DFT results

DFT-LDA predicts that a neutral Si monovacancy in tetragonal iron aluminum silicide (FeAlSi) (space group #107) (27-site supercell, all Δμ = 0 relative to the elemental phases) (remark: doubtful: it includes the strain energy of another functional's geometry) has a formation energy E_f of 0.03 eV. DFT-LDA gives a neutral C monovacancy in hexagonal Sc4InGeC2 (space group #187) (32-site supercell, all Δμ = 0 relative to the elemental phases) (remark: doubtful: it includes the strain energy of another functional's geometry) a formation energy E_f of 1.37 eV. DD-RSH-CAM gives Zn substituting for Ag in LaAgMo2O8 (space group I-4) (1 in 4) (remark: doubtful: the run may have ended in a false, metastable or unconverged electronic or spin state) a calculated max. energy gap near E_F of 3.813 eV, a calculated electronic gap between occupied and empty levels of 0.000 eV, a net μ_spin per cell of 0.500 μB and a maximum local spin moment of 0.353 μB. DFT (PBEsol) gives a neutral In monovacancy (site 2 of 7) in trigonal ordered In0.875Ga0.125P0.625As0.375 (space group #156) (48-site supercell, all Δμ = 0 relative to the elemental phases) (remark: doubtful) a formation energy E_f of 3.05 eV.